Simulation summary

| Crystal | Space group | System | Theory | Remark | Result |
|---|---|---|---|---|---|
| Cu5AlS4 | I-4 | - | r2SCAN | - | shear modulus 12 GPa; Young's modulus 32 GPa |
| Na12Nb4O15(O2) | P1 | - | r2SCAN | - | volume 12.2 Å³ per atom |
| magnesium cadmium beryllium telluride (Mg2CdBe2Te5) | Cc | - | r2SCAN+rVV10 | - | bulk modulus 47 GPa |
| La2Si2O7 (lanthanum disilicate) | P21/m | (0 1 2)-oriented surface | r2SCAN | - | surface energy 0.97 J/m² |
| CsNaSiAs2 | C2/m | - | r2SCAN+rVV10 | - | density 3.80 g/cm³; cohesive energy 3.09 eV/atom |
| (10-14) ScWCN surface | P63mc | - | r2SCAN | - | surface energy 2.95 J/m² |
| samarium ruthenium silicide (SmRu2Si2) | P4/nmm | (1 0 3)-oriented surface | r2SCAN | - | surface energy 1.52 J/m² |
| Mn4FeSb4 | C2/m | - | r2SCAN | - | bulk modulus 45 GPa |
| calcium silver molybdenum oxide (CaAgMo2O8) | C2 | - | r2SCAN+U | - | density 5.02 g/cm³; energy above competing phases 58 meV/atom |
| bismuth magnesium nickel oxide (Bi2Mg7NiO11) | Aem2 | - | r2SCAN+U | - | computed least direct gap 1.66 eV |
| K6Li3Al3Sb2As4 | Ibam | - | r2SCAN+rVV10 | - | density 3.10 g/cm³; energy above competing phases 9 meV/atom; cohesive energy 2.94 eV/atom |
| BaMg2GaAlN4 | P2/m | - | DD-r2SCANH with spin-orbit coupling | - | excess of the least direct gap over the band gap by DD-r2SCANH 0.00 eV |
| CaAs2O6 | Pbcn | - | HSE06 | - | volume 15.3 Å³ per atom |
| calcium tin oxide (Ca2Sn3O8) | C2/m | - | r2SCAN | - | hole self-trapping energy 0.84 eV; depth of the self-trapped hole's level 1.97 eV; depth of the level of a hole self-trapped on O 1.97 eV |
| La2ThScNi4 intermetallic | P21/m | - | r2SCAN | - | density 7.83 g/cm³; energy above competing phases 26 meV/atom; cohesive energy 4.89 eV/atom; states at Fermi level 0.79 per eV per atom |
| Ti2CN | Fd-3m | - | r2SCAN | - | volume 9.8 Å³ per atom |
| Cu2ZnSnTe3Se | Cm | neutral point defect V_Se, Se-rich | r2SCAN+rVV10 | - | formation energy 2.27 eV |
| CaHf4CN4 | R-3m | (0001) surface | r2SCAN | on (0001), N next to Ca, H to N | energy of NH3's fragments side by side in r2SCAN -0.50 eV |
| HfNi6InGa6 intermetallic | R-3m | (11-20)-oriented surface | r2SCAN | on the HfNi2InGa2 side of (11−20), C next to Hf, H to Hf and Ni | barrier to splitting gaseous CH4 in r2SCAN 0.32 eV; barrier to splitting adsorbed CH4 in r2SCAN 0.64 eV; transition-state energy for splitting CH4 in r2SCAN 0.32 eV; energy of CH4's fragments side by side in r2SCAN -0.24 eV |
| lithium indium fluoride (LiInF4) | Pbcn | - | r2SCAN | - | density 3.94 g/cm³; energy above competing phases 70 meV/atom; cohesive energy 4.13 eV/atom |
| strontium platinum zirconium oxide (Sr3PtZr2O9) | P21/c | - | r2SCAN | - | formation energy -2.99 eV per atom |
| copper zinc aluminum sulfide (CuZn4AlS6) | P21 | - | HSE06 | - | formation energy -0.97 eV per atom |
| Hf2N2Te | Immm | - | a search for surface states (r2SCAN) | - | computed part of the gap that surface states fill 0.00 eV; computed reach of filled surface states into the gap 0.00 eV; computed reach of empty surface states into the gap 0.00 eV |
| lanthanum scandium arsenide (LaSc4As5) | I4/m | - | r2SCAN | - | bulk modulus 84 GPa |